Calculated properties

According to r2SCAN with semicore states, an O atom (bonded to 1 Ga and 2 Zn at 1.81 to 1.93 Å) in a-InGaZnO (In:Ga:Zn = 1:1:4) (pristine, quenched model 6) (remark: such values missed their lab check; a learned potential made the glass) has a quadrupole coupling C_Q of ¹⁷O of 5.31 MHz. At the r2SCAN with semicore states level, an O atom (bonded to 3 In at 2.05 to 2.16 Å) in amorphous oxide of In and Zn in the atomic ratio 2:1 (pristine, quenched model 8) (remark: such values missed their lab check; a learned potential made the glass) shows a quadrupole coupling C_Q of ¹⁷O of 6.02 MHz. At the r2SCAN level, an O atom (bonded to 1 In and 2 Ga; 2.73 Å from the defect) at an O vacancy (charge +2; the missing O was bonded to 3 Ga; nearest metals Ga at 2.2 Å, Ga at 2.6 Å, Ga at 2.6 Å, Ga at 3.1 Å and Ga at 3.2 Å) in amorphous oxide of In and Ga in the atomic ratio 1:2 (remark: such values missed their lab check; a learned potential made the glass; includes a lasting rearrangement of the glass) shows a quadrupole coupling C_Q of ¹⁷O of 4.06 MHz and a field-gradient asymmetry η of 0.29. At the HSE06 on r2SCAN geometries level, an O atom (neighbours Ga at 1.84 Å (which has 4 O), Zn at 2.02 Å (4 O), In at 2.11 Å (5 O); 3.22 Å from the defect) at an O vacancy (charge +2; the missing O was bonded to 4 Zn; nearest metals Zn at 2.3 Å, Zn at 2.4 Å, Zn at 2.4 Å, Zn at 3.3 Å and Zn at 3.4 Å) in amorphous InGaZnO4 (remark: such values missed their lab check; a learned potential made the glass) shows a quadrupole coupling C_Q of ¹⁷O of 4.17 MHz and a field-gradient asymmetry η of 0.49. At the HSE06 on r2SCAN geometries level, an O atom (bonded to 2 In and 2 Ga; 3.11 Å from the defect) at an O vacancy (charge +2; the missing O was bonded to 1 In, 2 Ga and 1 Zn; nearest metals Zn at 2.4 Å, Ga at 2.5 Å, In at 2.8 Å, Ga at 2.9 Å and Ga at 3.5 Å) in amorphous In-Ga-Zn oxide (In:Ga:Zn = 3:2:1) (remark: such values missed their lab check; a learned potential made the glass) shows a quadrupole coupling C_Q of ¹⁷O of 3.26 MHz. According to r2SCAN, an O atom (bonded to 2 In and 1 Ga; 2.63 Å from the defect) at interstitial H (charge -1; as H on metal; nearest metals Ga at 1.7 Å, In at 1.8 Å, Ga at 2.3 Å, In at 2.8 Å and Ga at 3.6 Å) in amorphous In-Ga oxide (In:Ga = 1:5) (remark: such values missed their lab check; a learned potential made the glass; usually not the lowest form at this charge) has a quadrupole coupling C_Q of ¹⁷O of 4.23 MHz and a field-gradient asymmetry η of 0.40. At the r2SCAN level, an O atom (bonded to 4 In; 3.15 Å from the defect) at interstitial H (charge +1; as a hydroxyl; nearest metals Ga at 2.6 Å, In at 2.7 Å, In at 2.8 Å, In at 2.8 Å and Ga at 3.1 Å) in amorphous oxide of In and Ga in the atomic ratio 2:1 (remark: such values missed their lab check; a learned potential made the glass) shows a quadrupole coupling C_Q of ¹⁷O of 2.61 MHz and a field-gradient asymmetry η of 0.79. According to LAK on r2SCAN geometries, an O atom (bonded to 2 Ga and 2 Zn at 1.83 to 2.36 Å) in a-InGaZnO (In:Ga:Zn = 1:2:1) (pristine, quenched model 7) (remark: such values missed their lab check; a learned potential made the glass; the sign means little, as η is near 1) has a quadrupole coupling C_Q of ¹⁷O of 3.37 MHz. At the r2SCAN level, an O atom (bonded to 2 Ga and 1 Zn; to 1 In, 2 Ga and 1 Zn without the defect; 3.51 Å from the defect) at interstitial H (charge -1; as a hydroxyl; nearest metals Ga at 2.5 Å, Zn at 2.5 Å, Ga at 2.5 Å, Ga at 2.5 Å and Ga at 2.7 Å) in amorphous In-Ga-Zn oxide (In:Ga:Zn = 1:4:1) (remark: such values missed their lab check; a learned potential made the glass; metals trap two of the electrons, and in HSE06 such forms are almost never as stable as charge +1; includes a lasting rearrangement of the glass) shows a quadrupole coupling C_Q of ¹⁷O of 4.63 MHz and a field-gradient asymmetry η of 0.47. At the HSE06 on r2SCAN geometries level, an O atom (bonded to 2 Ga and 1 Zn; 3.87 Å from the defect) at an O vacancy (charge +2; the missing O was bonded to 1 Ga and 2 Zn; nearest metals Zn at 1.8 Å, Ga at 1.9 Å, Zn at 2.2 Å, Ga at 3.1 Å and Zn at 3.4 Å) in amorphous oxide of Ga and Zn in the atomic ratio 1:2 (remark: such values missed their lab check; a learned potential made the glass; includes a lasting rearrangement of the glass) shows a quadrupole coupling C_Q of ¹⁷O of 4.66 MHz. At the HSE06 on r2SCAN geometries level, an O atom (bonded to 2 In and 1 Ga; 3.04 Å from the defect) at an O vacancy (charge 0; the missing O was bonded to 3 In and 1 Ga; nearest metals In at 1.7 Å, In at 2.0 Å, In at 2.4 Å, Ga at 2.4 Å and Ga at 3.4 Å) in amorphous oxide of In and Ga in the atomic ratio 1:1 (remark: such values missed their lab check; a learned potential made the glass) shows a quadrupole coupling C_Q of ¹⁷O of 4.94 MHz. At the HSE06 on r2SCAN geometries level, an O atom (bonded to 1 In and 3 Zn; 3.30 Å from the defect) at an O vacancy holding two H (charge +2; as one H on metal and a hydroxyl; the missing O was bonded to 2 In and 2 Zn; nearest metals Zn at 1.9 Å, In at 2.2 Å, In at 2.5 Å, Zn at 2.6 Å and Ga at 3.3 Å) in a-InGaZnO (In:Ga:Zn = 1:1:2) (remark: such values missed their lab check; a learned potential made the glass) shows a quadrupole coupling C_Q of ¹⁷O of 3.14 MHz. According to HSE06 on r2SCAN geometries, an O atom (bonded to 3 Ga; 3.20 Å from the defect) at interstitial H (charge +1; as a hydroxyl; nearest metals Ga at 2.3 Å, Ga at 2.5 Å, Ga at 2.5 Å, Ga at 2.7 Å and Zn at 2.8 Å) in amorphous oxide of Ga and Zn in the atomic ratio 2:1 (remark: such values missed their lab check; a learned potential made the glass; includes a lasting rearrangement of the glass) has a quadrupole coupling C_Q of ¹⁷O of 6.64 MHz. At the LAK on r2SCAN geometries level, an O atom (bonded to 1 In, 1 Ga and 2 Zn; 3.03 Å from the defect) at an O vacancy with one H 3.7 Å away (charge +1; as H on metal; the missing O was bonded to 3 In and 2 Zn; the metals nearest to the vacant site are Zn at 2.2 Å, In at 2.2 Å, In at 2.3 Å, In at 2.5 Å and Zn at 2.5 Å) in a-InGaZnO (In:Ga:Zn = 2:1:3) (remark: such values missed their lab check; a learned potential made the glass) shows a quadrupole coupling C_Q of ¹⁷O of 4.49 MHz. According to LAK on r2SCAN geometries, an O atom (bonded to 3 In and 1 Zn; 3.52 Å from the defect) at an O vacancy with one H 2.6 Å away (charge -1; as H on metal; the missing O was bonded to 3 In; the metals nearest to the vacant site are In at 1.9 Å, In at 2.2 Å, In at 2.3 Å, In at 2.9 Å and Zn at 3.2 Å) in a-InGaZnO (In:Ga:Zn = 10:1:1) (remark: such values missed their lab check; a learned potential made the glass; it may ionize in a larger cell; metals trap two of the electrons, and in HSE06 such forms are almost never as stable as charge +1) has a quadrupole coupling C_Q of ¹⁷O of -2.44 MHz. According to LAK on r2SCAN geometries, an O atom (bonded to 2 In and 2 Ga at 1.84 to 2.30 Å) in a-InGaZnO (In:Ga:Zn = 2:3:1) (pristine, quenched model 8) (remark: such values missed their lab check; a learned potential made the glass; the sign means little, as η is near 1) has a quadrupole coupling C_Q of ¹⁷O of 3.21 MHz. According to r2SCAN, an O atom (neighbours Ga at 1.81 Å (which has 4 O), Zn at 1.87 Å (3 O), Zn at 1.93 Å (4 O); 3.08 Å from the defect) at an O vacancy (charge +2; the missing O was bonded to 3 Ga; nearest metals Ga at 1.8 Å, Ga at 2.2 Å, Ga at 2.5 Å, Zn at 2.9 Å and Zn at 3.8 Å) in amorphous Ga-Zn oxide (Ga:Zn = 1:1) (remark: such values missed their lab check; a learned potential made the glass; includes a lasting rearrangement of the glass) has a quadrupole coupling C_Q of ¹⁷O of 5.23 MHz and a field-gradient asymmetry η of 0.66. According to LAK on r2SCAN geometries, an O atom (bonded to 2 Ga and 2 Zn; 2.97 Å from the defect) at an O vacancy holding one H (charge +1; as H on metal; the missing O was bonded to 2 Ga and 1 Zn; nearest metals Ga at 1.8 Å, Zn at 2.0 Å, Ga at 2.8 Å, Zn at 3.3 Å and Ga at 3.5 Å) in a-InGaZnO (In:Ga:Zn = 1:3:2) (remark: such values missed their lab check; a learned potential made the glass; includes a lasting rearrangement of the glass) has a quadrupole coupling C_Q of ¹⁷O of -2.17 MHz. According to r2SCAN, an O atom (bonded to 2 In and 2 Zn; 2.67 Å from the defect) at an O vacancy (charge 0; the missing O was bonded to 3 In and 1 Zn; nearest metals In at 2.1 Å, Zn at 2.1 Å, In at 2.1 Å, In at 2.4 Å and In at 3.8 Å) in amorphous oxide of In and Zn in the atomic ratio 5:1 (remark: such values missed their lab check; a learned potential made the glass; it may ionize in a larger cell) has a quadrupole coupling C_Q of ¹⁷O of -2.56 MHz and a field-gradient asymmetry η of 0.31. According to r2SCAN, an O atom (bonded to 2 Ga and 1 Zn; 3.84 Å from the defect) (the lower in coupling of 2 such) at interstitial H (charge +1; as a hydroxyl; nearest metals Ga at 2.4 Å, Ga at 2.5 Å, Ga at 2.9 Å, Ga at 3.0 Å and Ga at 3.0 Å) in amorphous Ga-Zn oxide (Ga:Zn = 5:1) (remark: such values missed their lab check; a learned potential made the glass) has a quadrupole coupling C_Q of ¹⁷O of 4.03 MHz and a field-gradient asymmetry η of 0.22. According to HSE06 on r2SCAN geometries, an O atom (bonded to 2 In, 1 Ga and 1 Zn; 3.14 Å from the defect) at interstitial H (charge -1; as a hydroxyl; nearest metals Zn at 2.4 Å, Zn at 2.5 Å, Ga at 2.9 Å, Ga at 3.2 Å and In at 3.3 Å) in a-InGaZnO (In:Ga:Zn = 3:1:2) (remark: such values missed their lab check; a learned potential made the glass; it may ionize in a larger cell; metals trap two of the electrons, and in HSE06 such forms are almost never as stable as charge +1; includes a lasting rearrangement of the glass) has a quadrupole coupling C_Q of ¹⁷O of -2.60 MHz. At the r2SCAN level, an O atom (bonded to 1 Ga and 3 Zn; 2.88 Å from the defect) at an O vacancy holding one H (charge +1; as H on metal; the missing O was bonded to 1 In, 1 Ga and 1 Zn; nearest metals Ga at 1.7 Å, Zn at 1.8 Å, In at 2.3 Å, Zn at 3.4 Å and In at 3.5 Å) in a-InGaZnO (In:Ga:Zn = 5:1:3) (remark: such values missed their lab check; a learned potential made the glass) shows a quadrupole coupling C_Q of ¹⁷O of -3.47 MHz and a field-gradient asymmetry η of 0.73. At the HSE06 on r2SCAN geometries level, an O atom (bonded to 2 Ga and 1 Zn; 3.06 Å from the defect) at interstitial H (charge -1; as H on metal; nearest metals Zn at 1.7 Å, Zn at 1.9 Å, Zn at 2.0 Å, Zn at 3.1 Å and Zn at 3.4 Å) in a-InGaZnO (In:Ga:Zn = 1:3:6) (remark: such values missed their lab check; a learned potential made the glass; usually not the lowest form at this charge; includes a lasting rearrangement of the glass) shows a quadrupole coupling C_Q of ¹⁷O of 4.87 MHz. At the HSE06 on r2SCAN geometries level, an O atom (bonded to 4 Zn; 2.95 Å from the defect) at interstitial H (charge -1; as a hydroxyl; nearest metals Zn at 2.5 Å, Zn at 2.6 Å, Zn at 2.7 Å, Zn at 2.7 Å and Zn at 2.8 Å) in amorphous In-Zn oxide (In:Zn = 1:3) (remark: such values missed their lab check; a learned potential made the glass; it may ionize in a larger cell; metals trap two of the electrons, and in HSE06 such forms are almost never as stable as charge +1; includes a lasting rearrangement of the glass; the sign means little, as η is near 1) shows a quadrupole coupling C_Q of ¹⁷O of 1.39 MHz.